At the PBE level, orthorhombic tungsten molybdenum silicide (W2MoSi6) (#69) (uniaxial strain ε = -0.8% along [010]) (remark: doubtful) shows a density of states within about 0.2 eV of the Fermi level of 0.084 states/eV per atom.

According to PBE, cubic europium iron oxide (Eu3FeO) (#221) ((110) in-plane biaxial strain of -3%) (remark: doubtful) has a density of states within about 0.2 eV of the Fermi level of 2.234 states/eV per atom and a spin polarisation near the Fermi level of 39.25 %.

According to PBE, Mg3Cu3As4 (P-43m) (+3% biaxial strain in the (001) plane, other dimensions held) has a density of states within about 0.2 eV of the Fermi level of 0.534 states/eV per atom, an energy relative to the unstrained cell of 14.09 meV/atom and a mean in-plane stress, positive in tension of 3.579 GPa.

According to r2SCAN, a two-dimensional (2D) nanosheet of NaGaSeTe has a density of states within about 0.2 eV of the Fermi level of 1.038 states/eV per atom.

At the PBEsol level, rhombohedral ordered Hf0.8Zr0.2N (#166) (external pressure of 9 GPa) shows a density of states within about 0.2 eV of the Fermi level of 0.292 states/eV per atom.

According to r²SCAN+rVV10, NiNbS4 (P-6m2) (+1.2% biaxial strain in the (0001) plane) has a density of states within about 0.2 eV of the Fermi level of 0.510 states/eV per atom, an energy relative to the unstrained cell of 3.549 meV/atom and a mean in-plane stress, positive in tension of 2.649 GPa.

At the PBEsol level, a two-dimensional (2D) nanosheet of ZrSnSe2Te2 (biaxially strained in plane by -1.5%) shows a density of states within about 0.2 eV of the Fermi level of 0.257 states/eV per atom, an energy relative to the unstrained cell of 4.332 meV/atom and a mean in-plane stress, positive in tension of -1.035 N/m.

At the SCAN level, tetragonal tantalum titanium carbide (TaTiC2) (#123) (uniaxial strain ε = +2.4% along [100]) shows a density of states within about 0.2 eV of the Fermi level of 0.282 states/eV per atom and a mean Fermi velocity of 7.369 10⁵ m/s.

At the r2SCAN level, tetragonal lithium germanide (Li3Ge2) (#127) (remark: doubtful) shows a density of states within about 0.2 eV of the Fermi level of 0.273 states/eV per atom.

At the PBE level, WMo3N4 (Imm2) (-3.6% uniaxial strain along [001]) shows a density of states within about 0.2 eV of the Fermi level of 0.512 states/eV per atom.

According to LDA, tetragonal Nb-Ga compound NbGa2 (#139) (external pressure of 9 GPa) has a density of states within about 0.2 eV of the Fermi level of 0.791 states/eV per atom and a mean Fermi velocity of 4.119 10⁵ m/s.

According to WC+SOC, hexagonal nickel antimonide (Ni3Sb) (#194) has a density of states within about 0.2 eV of the Fermi level of 0.779 states/eV per atom.

According to PBE, tetragonal barium ruthenium lead oxide (Ba2RuPbO6) (#123) (remark: doubtful) has a density of states within about 0.2 eV of the Fermi level of 0.150 states/eV per atom, a spin polarisation near the Fermi level of -13.24 % and a largest spin moment on one atom of 1.998 μB.

At the PBE level, rhombohedral Pt-Au compound PtAu (#166) shows a density of states within about 0.2 eV of the Fermi level of 0.574 states/eV per atom and a mean Fermi velocity of 6.637 10⁵ m/s.

At the PBE level, monoclinic Ge3C (#12) ((010) in-plane biaxial strain of +1%) shows a density of states within about 0.2 eV of the Fermi level of 0.082 states/eV per atom, an energy relative to the unstrained cell of 2.205 meV/atom and a mean in-plane stress, positive in tension of 1.948 GPa.

According to r2SCAN, orthorhombic WMoGeSi3 (#38) (remark: doubtful) has a density of states within about 0.2 eV of the Fermi level of 0.083 states/eV per atom.